When chalcopyrite copper gallium diselenide(110) surface (7.9 Å film) is calculated with DFT (PBEsol), the mean distance to the nearest neighbour is 2.361 Å, the distance between the film's outermost nuclei is 6.670 Å and the shortest distance between two atoms is 2.309 Å.
When GeSiO4(100) surface (space group P-421m) (4.4 Å film) is calculated with DFT (PBE), the mean distance to the nearest neighbour is 1.675 Å, the distance between the film's outermost nuclei is 3.799 Å and the shortest distance between two atoms is 1.629 Å.
When Au3AgIn(11-20) surface (space group P3m1) (6.9 Å film) is calculated with DFT (PBE), the mean distance to the nearest neighbour is 2.784 Å and the shortest distance between two atoms is 2.745 Å.
When a 2D sheet of 4H-tin disulfide (space group P63mc) (3 layers) is calculated with PBE+D3(BJ), the mean distance to the nearest neighbour is 2.580 Å, the height between the outermost atoms is 14.67 Å and the mean spacing of the layers is 5.853 Å.
When a (11-20) film of CsRbI2 (about 11 Å thick ({110} on the underlying cubic axes), with Tl for the outermost Rb) is calculated with DFT (PBE), the mean distance to the nearest neighbour is 3.569 Å, the height between the outermost atoms is 8.158 Å and the distance from a replaced site to the nearest atom of the rest of the film is 3.368 Å.
We ran DFT (PBE) on rhombohedral bismuth(11-20) surface (space group R-3m) (11.5 Å film) and found that its mean distance to the nearest neighbour is 3.003 Å, its distance between the film's outermost nuclei is 8.802 Å and its shortest distance between two atoms is 2.913 Å.
We ran rev-vdW-DF2 on a 2D sheet of iron(II) iodide (space group P-3m1) (4 layers) and found that its mean distance to the nearest neighbour is 2.803 Å, its height between the outermost atoms is 23.43 Å and its mean spacing of the layers is 6.727 Å.
We ran DFT (PBEsol) on PtPdSi2(010) surface (space group P21/m) (3.6 Å film) and found that its mean distance to the nearest neighbour is 2.409 Å, its distance between the film's outermost nuclei is 2.610 Å and its shortest distance between two atoms is 2.400 Å.
We ran DFT (PBEsol) on tetragonal zirconium dioxide(101) surface (11.8 Å film) and found that its mean distance to the nearest neighbour is 2.070 Å, its distance between the film's outermost nuclei is 10.45 Å and its shortest distance between two atoms is 2.042 Å.
We ran DFT (PBEsol) on body-centered cubic vanadium(110) surface (12.6 Å film) and found that its mean distance to the nearest neighbour is 2.492 Å, its distance between the film's outermost nuclei is 10.21 Å and its shortest distance between two atoms is 2.466 Å.
When the (11-20) surface of Pb3C2Ge (space group P3m1) (7.8 Å film) is calculated with DFT (r2SCAN), the mean distance to the nearest neighbour is 2.305 Å, the distance between the film's outermost nuclei is 6.436 Å and the shortest distance between two atoms is 2.217 Å.
When CuTe2I(110) surface (space group P21/c) (8.0 Å film) is calculated with DFT (PBEsol), the mean distance to the nearest neighbour is 2.519 Å, the distance between the film's outermost nuclei is 8.039 Å and the shortest distance between two atoms is 2.465 Å.